Ti2V2C3N (Cmmm) was studied in DFT (PBEsol) (remark: without LO-TO splitting), where its top zone-centre optical mode equals 758 cm-1. Within SevenNet-0 (machine-learned potential), RuCuAl (P4/nmm) is found to have a heat of formation of -0.37 eV atom⁻¹. Within r2SCAN meta-GGA, NbTi3C2Si2 (Pmm2) is found to have an electronic density of states near the Fermi level (within about 0.2 eV) of 0.610 states/eV per atom. InGaP2 (P3m1) (uniaxial strain ε = -1.5% along [1-100]) was studied in DFT (PBEsol), where its atomic volume equals 22.5 Å³/atom. Within HSE06 hybrid DFT, LuSeF (Cmcm) (remark: doubtful: it includes the strain energy of another functional's geometry) is found to have an energy relative to the P4/nmm phase of -62.36 meV atom⁻¹. Cd3Ag (Cmmm) was studied in r2SCAN meta-GGA, where its electronic density of states near the Fermi level (within about 0.4 eV) equals 0.303 states/eV per atom and its highest zone-center phonon frequency of the computed cell equals 153.7 cm-1. Within HSEsol, Sc2SbSe (P4/mmm) is found to have a computed band gap Eg of 0.00 eV. Within HSE06 hybrid DFT, Zn3HgW2O8 (P1) is found to have a computed band gap Eg of 2.09 eV.